Computed values

Within PBE0-D3(BJ), the gas-phase reaction MnBr(CO)5 → Mn(CO)5 + Br is found to have a reactant Mn-Br distance to the leaving group of 2.494 Å, a total WMBO to the leaving ligand of 0.41, a compliance-based force constant of the bond that breaks of 143 N/m, a Q_Bader(L), L = leaving ligand, reactant geometry of -0.50 e and a vertical bond dissociation energy, electronic energy only of 281 kJ/mol.